## ZnS<sub>2</sub>O<sub>7</sub> (zinc pyrosulfate) (space group P-1, no. 2)
SevenNet-l3i5 (machine-learned potential) results
cell volume per atom: 14 Å^3/atom

## AgIrHf (space group Cmcm, no. 63)
HISS results
computed VBM–CBM gap: 0.0 eV

## NaBrF (space group I4/mmm, no. 139), on the lattice of NaClF
B1WC results
computed smallest valence-to-conduction band gap at the same k-point: 2.161 eV

## ZnLiSeH (space group R-3m, no. 166)
hybrid DFT (HSE06) results
E<sub>form</sub>: -0.6 eV per atom

## AuNb (space group P4/mmm, no. 123), +2% biaxial strain in the (001) plane, other dimensions held
HISS results
computed VBM–CBM gap: 0.0 eV

## Ni<sub>2</sub>SiO<sub>4</sub> (nickel(II) orthosilicate) (space group Fd-3m, no. 227)
DFT-PBEsol results
total magnetic moment per atom: 0.6 μ_B/atom

## VAu6Cu (space group P4/mmm)
WC results
total magnetic moment per atom: 0.0 μ_B/atom

## SnHgBeSe<sub>4</sub> (space group I-4, no. 82)
revM11 results
computed VBM–CBM gap: 5.7 eV

## CdHgSSe (space group I-4m2)
DFT (LDA) results
cell volume per atom: 26 Å^3/atom

## C<sub>8</sub>H<sub>6</sub>Se<sub>2</sub> (space group P2<sub>1</sub>/c, no. 14), at 1 GPa
HSE06+D3 results
computed VBM–CBM gap: 3.2 eV

## Al<sub>2</sub>Se<sub>3</sub>S<sub>2</sub> (space group Cm, no. 8), on the lattice of Ga2Se3S2
DFT (LDA) results
harmonic mean of the directional hole effective masses: 2.329 m₀

## GeRh2SiSr (space group Cm, No. 8)
WC results
near-Fermi-level density of states (DOS, window half-width ≈ 0.4 eV): 0.359 states/eV per atom

## ZnCdMg<sub>2</sub>Te<sub>4</sub> (space group Cm, no. 8), -0.5% uniaxial strain along [001]
DFT (r2SCAN) results
electron effective mass m*: 0.17 m₀

## In2AlGa2P4As (space group Cm), -2.4% uniaxial strain along [100]
hybrid DFT (HSE06) results
cell volume per atom: 23 Å^3/atom

## n = 3 Ruddlesden–Popper Ti<sub>3</sub>Sr<sub>4</sub>O<sub>10</sub>, at 9 GPa
DFT (r2SCAN) results
harmonic mean of the directional hole effective masses: 1.439 m₀

## NbV<sub>4</sub> (space group R-3m, no. 166)
DFT (r2SCAN) results
mass per unit volume: 6.906 g/cm3
mean NN distance: 2.590 Å
lattice constant a: 4.297 Å
lattice parameter c: 13.38 Å
Nb-site bond length averaged over the 8 nearest neighbours: 2.667 Å